Calculated properties

[HSE06 (partly with r2SCAN force constants) + T-matrix and Boltzmann transport] beta-silicon carbide, Au_C defect, q = +3, defect density 1×10²⁰ cm⁻³, without phonon-carrier scattering (remark: the same calculation in r2SCAN missed its lab check on dopants that give free carriers; from a small supercell, whose images affect the defect strongly): average phonon-defect relaxation rate 1/τ at 2 THz, mass mismatch only = 4.8 ns⁻¹, average phonon-defect relaxation rate 1/τ at 3 THz, mass mismatch only = 68 ns⁻¹, average phonon-defect relaxation rate 1/τ at 4 THz, mass mismatch only = 860 ns⁻¹, average phonon-defect relaxation rate 1/τ at 6 THz, mass mismatch only = 130 ns⁻¹, average phonon-defect relaxation rate 1/τ at 8 THz, mass mismatch only = 66 ns⁻¹, average phonon-defect relaxation rate 1/τ at 12 THz, mass mismatch only = 78 ns⁻¹
[r2SCAN] amorphous InGaZnO4 of low density (5.24 g/cm³), In atom (bonded to 5 O; 3.95 Å from the defect) at an O vacancy (charge 0; the missing O was bonded to 2 Ga and 1 Zn; nearest metals Zn at 1.5 Å, Ga at 1.5 Å, Ga at 2.6 Å, In at 3.3 Å and In at 3.8 Å) (remark: not checked against measurements; a learned potential made the glass; includes a lasting rearrangement of the glass; with the core hole its sign may differ): initial-state In 1s binding energy relative to the average for indium in the defect-free film = -0.04 eV, defect-induced initial-state shift in the In 1s binding energy of the same atom = 0.07 eV
[optB88-vdW//rev-vdW-DF2] transfer of one hydrogen atom from adsorbed CH2NH2 to the Mo/N-terminated β-Mo2N(001) surface to leave adsorbed CHNH2 (remark: not checked against measurements; the program warned about an electronic state): ΔE_rxn (species adsorbed separately) = 0.18 eV
[r2SCAN + Landauer transport] (11-23) symmetric tilt grain boundary about the [1-100] axis in hcp Ti (remark: this method missed its lab check; may depend on the cell's size; its magnetic state is unsure): specific resistance, ↑ spin channel only = 9.01 fΩ m², AR_↓ = 10.3 fΩ m²
[r2SCAN+rVV10] bare (110) face of molybdenum, reaction SiPh(OMe)3 → SiPh(OMe)2* + OMe* (SiPh(OMe)3 = trimethoxy(phenyl)silane), 1.12 nm² of surface per supercell (remark: crowded by its periodic images): Bader partial charge on the reacting Si atom in the transition-state structure = 2.15 e, Bader partial charge on the reacting O atom in the transition-state structure = -1.24 e
[r2SCAN] layered hexagonal phase of GaN containing zinc at 4.17% and titanium at 4.17% of the cation sites, constrained to stay flat, fully relaxed Ga44Zn2Ti2N48 supercell, one special quasi-random structure (remark: not checked against measurements): lattice parameter a = 3.310 Å, c-axis lattice constant = 4.734 Å
[transition-state theory on rev-vdW-DF2//r2SCAN+rVV10] bare (0001) face of ruthenium, reaction Et2S → C4H9S* + H* (by C-H scission; Et2S = diethyl sulfide), lateral cell area 1.01 nm², under 10 Pa of gas (remark: this method missed its lab check on sticking probabilities; assumes that the H is carried off): base-10 logarithm of the per-site net rate in s⁻¹ at 150 °C, assuming no competing reactions = 4.4, base-10 logarithm of the per-site net rate in s⁻¹ at 250 °C, assuming no competing reactions = 4.4, base-10 logarithm of the per-site net rate in s⁻¹ at 350 °C, assuming no competing reactions = 4.3, base-10 logarithm of the per-site net rate in s⁻¹ at 450 °C, assuming no competing reactions = 4.3
[PBEsol] fcc Ir (space group Fm-3m), Co on Ir's site next to a vacancy of Ir, in the lowest form on its migration path: solute local moment = 1.1 μ_B, ΔM_tot (defective minus pristine cell) = 1.2 μ_B
[harmonic transition-state theory on r2SCAN+rVV10//rev-vdW-DF2] the reaction RhH(PF3)4* → RhH(PF3)3* + PF3* on Rh(111) precovered with 5.1 P per nm², 1.57 nm² cell (remark: the same calculation in rev-vdW-DF2 missed its lab check on clean surfaces' barriers; the slab's lower magnetic state isn't used): log10(k_f/s⁻¹) at 200 °C = 2.4, log10(k_f/s⁻¹) at 300 °C = 4.3, log10(k_f/s⁻¹) at 400 °C = 5.7, log10 of the fraction of gas-phase collisions with the surface that lead to reaction at 300 °C = -7.7
[HSE06 ΔSCF on r2SCAN+rVV10 geometries] pristine α-Al2O3(0001), C atom (bonded to 3 H and N; one of 8 alike) of intact adsorbed Zr(NMe2)4, areal coverage of 0.73 per square nanometer (remark: its lab check passed, but had no case like this): carbon 1s ionisation energy referred to the adsorbate-free surface's vacuum level after calibration against a single measured line = 290.64 eV
[HSE06] β-silicon nitride (space group No. 176), Ti_Si–Vac_N pair, charge -3, spin 1, on the N site with 3 Si at a mean 1.74 Å, about Cs symmetry, nucleus: Si with 4 N at 1.66 to 1.76 Å, 3.3 Å from the atom with the most spin (remark: the ground state is unsure; the isotropic part lacks core polarization): ²⁹Si isotropic hyperfine coupling constant = -12.8 MHz, A_dip(²⁹Si) (A∥ = A_iso + 2A_dip) = -0.89 MHz
[PW6B95-D3(BJ)//ωB97X-D3(BJ)] gas-phase protolysis Ru(EtCp)(dmpd) + HI → Ru(EtCp)I + Hdmpd, Hdmpd: 2,4-dimethyl-1,3-pentadiene, dmpd: 2,4-dimethylpentadienyl (remark: the same calculation in ωB97M-V missed its lab check on activation energies; a far lower saddle may exist): enthalpy of the singlet transition state for step 2 of 2 relative to the separated reactants at 298 K = 3.3 kJ mol⁻¹
[ωB97M-V//ωB97X-D3(BJ)] reactant complex of the gas-phase reaction MoO2Br2 + cyclo[NHSiH2NHSiH2] → MoO(cyclo[NSiH2NHSiH2])(OH)Br2, singlet; second reactant: a molecular model of a silazane ring of two Si; surface modeled: silicon nitride (remark: not checked against measurements; a structure keeps a stray imaginary mode): relative enthalpy at 298 K (vs. separated reactants) = -56.1 kJ mol⁻¹
[HSE06-D3(BJ)//r2SCAN+rVV10] methylated amorphous SiO2 with 2.8 × 10¹⁴ Si-CH3/cm² and 1.4 × 10¹⁴ OH/cm² (SiOCH model), (2,4-dimethylpentadienyl)(ethylcyclopentadienyl)ruthenium adsorbed on a full inhibitor layer of bis(dimethylamino)dimethylsilane (bound by SiMe2(NMe2)2 + H* → SiC4H12N* + C2H7N; 0.7 per nm²), 1.45 nm² of surface per supercell (remark: not checked against measurements; one patch of a glass that a learned potential made; the slab may have a lower form): molecular adsorption energy (negative if bound) = -0.83 eV
[ωB97M-V//PBE0-D3(BJ)] gaseous Pd(MeCp)(allyl): ground-state multiplicity = 1
[r2SCAN] cation-deficient wurtzite ZnO with 4.17% of cation sites vacant to compensate Hf on 4.17% of cation sites, fully relaxed Zn44Hf2O48 supercell, one special quasi-random structure (remark: not checked against measurements): thickness coupling coefficient kt² = 5.9 %
[ωB97M-V/SMD//B3LYP-D4] the second transition state in the aqueous cleavage of the Ge-O bond of Ge(GeH3)3-OH (a cluster model of germanium) by H3PO4, 3 further explicit waters, etchant at 1 mol/L, associative path; at this point: Ge-O breaks: charge of the central Ge in Knizia's intrinsic atomic orbital scheme = 0.40 e, IAO charge on the leaving O = -0.87 e
[one-shot HSE06 on r2SCAN+rVV10 orbitals and geometries] freestanding (001)-oriented ZrO2 thin film 3 cation layers thick, cut from the ferroelectric orthorhombic Pca2_1 phase, c as the polar axis, unpassivated, surface polarity assigned as cleaved (remark: not checked against measurements): bulk energy of the parent phase with respect to monoclinic P21/c bulk = 62.4 meV per cation
[ωB97M-V//ωB97X-D3(BJ)] gas-phase dissociation Mo(iPrCp)2H2 → Mo(iPrCp)2H + H (remark: not checked against measurements): dissociation energy at 0 K = 2.78 eV
[RPBE on rescaled r2SCAN geometries] titanium disilicide (space group No. 70), free-standing (001) nanofilm (thickness 0.64 nm), axes a, b, c in increasing length, film of 3 atomic layers with an ordered F adsorbate layer of 5.1 atoms per nm² on top, conduction along [1-10] at 300 K (remark: not checked against measurements; functionals differ widely on its moments): ballistic conductance per unit width at E − E_F = -0.2 eV = 3.04 G₀/nm, ballistic conductance per unit width at E − E_F = -0.1 eV = 3.15 G₀/nm, ballistic conductance per unit width at E − E_F = +0.1 eV = 4.23 G₀/nm, ballistic conductance per unit width at E − E_F = +0.2 eV = 4.70 G₀/nm
[PBE0-D3(BJ)/SMD//B3LYP-D4] the aqueous oxidation of the Ge-Si bond of Ge(SiH3)(OH)2-SiH3 (a cluster model of SiGe) by HO2⁻, no further explicit waters, etchant at 1 mol/L, multistep oxidation (remark: this method missed its lab check; with so few waters the separated reactants lie too high, so the etchant seems too reactive; ωB97M-V's barriers for Ge and SiGe are far above those from measured etch rates): Δ‡G at 25 °C (greatest increase from the reactants or any preceding local minimum) = 33.8 kJ mol⁻¹, log10 of the per-bond transition state theory rate in s⁻¹ at 25 °C in 1 M etchant = 6.9
[ωB97M-V//r2SCAN+rVV10] HfF4(100) with one added HfF4 unit, ligand transfer F* + AlCl(CH3)2 → CH3* + AlFCl(CH3), which hands CH3 to the added Hf atom (originally bonded to 6 F), 1.52 nm² cell (remark: r2SCAN+rVV10 missed its lab check on barriers; a higher saddle may lie on the way; the barrier may be largely the molecule's release from another site): activation energy E_a, referenced to the adsorbed state = 1.16 eV, transition state energy with respect to the separated reactants = -0.83 eV, reverse activation energy from the adsorbed products = 0.29 eV, overall barrier including desorption (largest rise from any state to a later one) = 2.33 eV
[r2SCAN+rVV10] beryllium-doped ZrO2 in the polar Pca2_1 phase, Be on 6.25% of cation sites with compensating V_O on 3.12% of O sites, no applied stress, one quasirandom Zr30Be2O62 supercell, single-domain homogeneous reversal by way of the T phase (P4_2/nmc) (remark: not checked against measurements; the tetragonal structure is distorted; the reversed state isn't stable): kinetic barrier to reach the tetragonal polymorph = 27.9 meV per formula unit
[scalar-relativistic ωB97M-V] two-atom system of uncharged Li and S in free space, collision: head-on, energy: CM frame, electronic state: lowest found (remark: not checked against measurements): classical turning point at 1000 eV = 0.2217 Å, classical turning point at 3000 eV = 0.1157 Å